| Crystal | Space group | System | Theory | Remark | Calculated energy gap [eV] | measured |
|---|---|---|---|---|---|---|
| In2SeS | P3m1 | two-dimensional (2D) nanosheet, layer count 3 | HSE06@PBE | - | 1.55 | - |
| Zn6STe5 | P1 | - | HSE06@PBE | - | 2.02 | - |
| HfNb2 | P-3m1 | (11-20) surface, 9.4 Å thick layer | PBEsol | - | 0.00 | - |
| InGaAs2 | P3m1 | - | HSE06 | - | 0.19 | Ga0.5In0.5As (alloy, F-43m): band gap 0.81 eV |
| β-trigermanium tetranitride | - | - | HSE06 | - | 3.64 | - |
| Li2AuP | P63/mmc | (0001) surface, 3.9 Å thick layer | r2SCAN+SOC | doubtful: so small a gap may close between the k-points | 0.09 | - |
| cubic strontium difluoride | Fm-3m | (111) surface, 6.8 Å thick layer | HSE06@PBE | - | 8.25 | - |
| Sc3In2N5 | I4/mmm | (110) surface, 4.6 Å thick layer | r²SCAN | - | 0.79 | - |